Crystal & Space group & System & Theory & Remark & Result \\
\hline
an adlayer of atomic Si on Si-terminated HfSi(210) (axes b < c < a) & - & 1.07 nm² cell & rev-vdW-DF2 & lies above a mixture of thinner and denser layers in rev-vdW-DF2 & surface work function at 9.4 adsorbates/nm² 4.82 eV; adsorbate Bader charge, averaged over the adlayer, at 9.4 adsorbates/nm² -0.20 e; surface work function at 11.2 adsorbates/nm² 4.79 eV; adsorbate Bader charge, averaged over the adlayer, at 11.2 adsorbates/nm² -0.20 e; surface work function at 13.1 adsorbates/nm² 4.65 eV; adsorbate Bader charge, averaged over the adlayer, at 13.1 adsorbates/nm² -0.18 e \\
tungsten disilicide (WSi$_2$) & I4/mmm & freestanding [110]-oriented nanowire, 0.48 nm in diameter,, wire stoichiometry W$_2$Si$_4$, 6 atoms in the 1D unit cell & RPBE on rescaled r²SCAN geometries & this method missed its lab check on elements' work functions; partly reconstructed from the ideal cut; run without spin, though it may be magnetic & work function 4.39 eV \\
aluminum (110) surface, bare before adsorption, with 2.2 × 10¹⁴ F atoms/cm² adsorbed & - & periodic surface cell, 0.90 nm² in area & r²SCAN+rVV10 & this method missed its lab check on level shifts & work function Φ 5.18 eV; Φ(modified) − Φ(unmodified) 1.00 eV \\
adlayer of RuCp on Al-terminated RuAl(100) & - & slab area 1.07 × 10⁻¹⁴ cm² per cell & rev-vdW-DF2 & - & surface work function at 3.7 adsorbates/nm² 3.47 eV; adsorbate Bader charge, averaged over the adlayer, at 3.7 adsorbates/nm² -1.34 e \\